First-principles data

Fe-Co-Pt-Ni compound Fe5Co5PtNi in Imm2 / GAM / net spin moment: 2.0 Bohr magnetons per atom